Calculated properties

antipolar orthorhombic (Pbca) ZrO2 with Sr on 6.25% of the cation sites and compensating vacancies on 3.12% of the O sites, with the dopants filling adjacent cation planes in turn, normal to the polar phase's b axis, fully relaxed Zr30Sr2O62 supercell
functional: PBEsol
remark: not checked against measurements
ΔE relative to the polar Pca2_1 phase: -11.5 meV per formula unit

antipolar orthorhombic (Pbca) ZrO2 with La on 6.25% of the cation sites and compensating vacancies on 1.56% of the O sites, stress-free, one quasi-random Zr30La2O63 cell
functional: PBEsol
remark: not checked against measurements
ΔE relative to the polar Pca2_1 phase: -4.0 meV per formula unit

monoclinic P21/c ZrO2 co-doped with Sc (12.5%) and Ta (12.5%) on the cation sublattice, zero stress, one Zr24Sc4Ta4O64 special quasirandom structure (SQS)
functional: HSE06 on r²SCAN+rVV10 geometries
remark: not checked against measurements
ΔE relative to the polar Pca2_1 phase: -62.7 meV per formula unit

P42/nmc-phase ZrO2 with 6.25% Gd and 3.12% Ge cation substitution, compensated by vacancies on 1.56% of the O sites, zero stress, one Zr29Gd2GeO63 special quasirandom structure (SQS)
functional: r2SCAN
remark: the same calculation in r2SCAN+rVV10 missed its lab check
ΔE relative to the polar Pca2_1 phase: -24.0 meV per formula unit

ZrO2 + 6.25 at.% Sb (cation basis), orthorhombic Pbca, antipolar, with 1.56% of O sites empty to balance the dopant charge, zero stress, one Zr30Sb2O63 special quasirandom structure (SQS)
functional: PBEsol
remark: not checked against measurements
ΔE relative to the polar Pca2_1 phase: -2.5 meV per formula unit

ZrO2 + 9.38 at.% Co (cation basis), orthorhombic Pbca, antipolar, with 4.69% of O sites empty to balance the dopant charge, zero stress, one Zr29Co3O61 special quasirandom structure (SQS)
functional: HSE06 on r²SCAN+rVV10 geometries
remark: not checked against measurements
ΔE relative to the polar Pca2_1 phase: -12.3 meV per formula unit

P21/c monoclinic Hf0.5Zr0.5O2 with 6.25% La and 3.12% Si cation-site substitution and 1.56% compensating O-site vacancies, zero stress, one Zr15Hf14La2SiO63 special quasirandom structure (SQS)
functional: HSE06 on r²SCAN+rVV10 geometries
remark: not checked against measurements
ΔE relative to the polar Pca2_1 phase: -44.6 meV per formula unit

monoclinic P21/c HfO2 with 6.25% cation-site Bi doping and 1.56% of O sites vacant for charge compensation, zero stress, one Hf30Bi2O63 special quasirandom structure (SQS)
functional: LDA
remark: not checked against measurements
ΔE relative to the polar Pca2_1 phase: -29.7 meV per formula unit

orthorhombic Pbca (antipolar) HfO2 doped with Sn at a 6.25% cation-site fraction and made O-deficient by uncompensated vacancies on 1.56% of O sites, zero stress, one Hf30Sn2O63 special quasirandom structure (SQS)
functional: r2SCAN
remark: not checked against measurements
ΔE relative to the polar Pca2_1 phase: -9.2 meV per formula unit

antipolar orthorhombic (Pbca) HfO2 with Ca on 9.38% of the cation sites and compensating vacancies on 4.69% of the O sites, stress-free, one quasi-random Hf29Ca3O61 cell
functional: HSE06 on r²SCAN+rVV10 geometries
remark: not checked against measurements; the polar phase is strongly distorted; a more distorted form of the stress-free polar phase is lower
ΔE relative to the polar Pca2_1 phase: -12.7 meV per formula unit

antipolar orthorhombic HfO2 (space group Pbca) with substitutional tantalum at 12.5% of cation sites and charge-compensating vacancies at 3.12% of cation sites, zero stress, one Hf27Ta4O64 special quasirandom structure (SQS)
functional: r2SCAN
remark: not checked against measurements
ΔE relative to the polar Pca2_1 phase: -17.4 meV per formula unit

tetragonal (P42/nmc) Hf0.5Zr0.5O2 with Al on 6.25% of the cation sites, Y on 6.25% of the cation sites and compensating vacancies on 3.12% of the O sites, stress-free, one quasi-random Hf14Zr14Al2Y2O62 cell
functional: PBEsol
remark: the same calculation in r2SCAN+rVV10 missed its lab check; the tetragonal cell is distorted, and is tetragonal only on average
ΔE relative to the polar Pca2_1 phase: -50.1 meV per formula unit

oxygen-deficient antipolar Pbca HfO2 with cation fractions of 6.25% Gd and 3.12% Ce compensated by vacancies at 1.56% of the oxygen positions, zero stress, one Hf29Gd2CeO63 special quasirandom structure (SQS)
functional: r2SCAN
remark: not checked against measurements
ΔE relative to the polar Pca2_1 phase: -8.5 meV per formula unit

monoclinic (P21/c) ZrO2 with Ni on 9.38% of the cation sites and compensating vacancies on 4.69% of the O sites, stress-free, one quasi-random Zr29Ni3O61 cell
functional: PBEsol
remark: not checked against measurements
ΔE relative to the polar Pca2_1 phase: -33.6 meV per formula unit

lutetium-doped tetragonal ZrO2 (space group P42/nmc) with Lu on 12.5% of its cation sites and compensating vacancies on 3.12% of its O sites, zero stress, one Zr28Lu4O62 special quasirandom structure (SQS)
functional: LDA
remark: the same calculation in r2SCAN+rVV10 missed its lab check
ΔE relative to the polar Pca2_1 phase: -51.7 meV per formula unit

HfO2, tetragonal, S.G. P42/nmc, cation sites 6.25% Lu and 6.25% Ta, zero stress, one Hf28Lu2Ta2O64 special quasirandom structure (SQS)
functional: r²SCAN+rVV10
remark: this method missed its lab check; the tetragonal cell is distorted, and is tetragonal only on average
ΔE relative to the polar Pca2_1 phase: 65.3 meV per formula unit

non-polar orthorhombic (Pbcn) HfO2 with Sn on 3.12% of the cation sites and uncompensated vacancies on 1.56% of the O sites, zero stress, one Hf31SnO63 special quasirandom structure (SQS)
functional: r2SCAN
remark: not checked against measurements
ΔE relative to the polar Pca2_1 phase: 22.7 meV per formula unit

non-polar orthorhombic (Pbcn) HfO2 with Ce on 12.5% of the cation sites, with the dopants filling adjacent cation planes in turn, normal to the polar phase's c axis, stress-free, Hf28Ce4O64 cell
functional: PBEsol
remark: not checked against measurements
ΔE relative to the polar Pca2_1 phase: 61.0 meV per formula unit

monoclinic (P21/c) HfO2 with Ca on 6.25% of the cation sites and compensating vacancies on 3.12% of the O sites, stress-free, one quasi-random Hf30Ca2O62 cell
functional: HSE06 on r²SCAN+rVV10 geometries
remark: not checked against measurements
ΔE relative to the polar Pca2_1 phase: -54.0 meV per formula unit

Y-Ta co-doped Pbcn Hf0.5Zr0.5O2 (3.12 cat.% Y, 3.12 cat.% Ta), zero stress, one Hf15Zr15YTaO64 special quasirandom structure (SQS)
functional: PBEsol
remark: not checked against measurements
ΔE relative to the polar Pca2_1 phase: 79.5 meV per formula unit

cobalt-doped o-HfO2 (Pbcn), dopant content 3.12% of cation sites, compensating oxygen-vacancy content 1.56% of oxygen sites, zero stress, one Hf31CoO63 special quasirandom structure (SQS)
functional: LDA
remark: not checked against measurements
ΔE relative to the polar Pca2_1 phase: 132.4 meV per formula unit